Simulation summary

vacant P site near the interface of pseudomorphic In<sub>0.5</sub>Ga<sub>0.5</sub>P on GaAs(001), 0.7 Å from interface 1 on the In<sub>0.5</sub>Ga<sub>0.5</sub>P side, at a site with 3 Ga and 1 In nearest neighbours by TASK (remark: one site in one model; a metastable level in HSE06; includes a wider rearrangement of the stack; not converged with the cell's size; the same calculation in HSE06 missed its lab check) -> (-2/-3) charge transition level above the VBM of GaAs 1.24 eV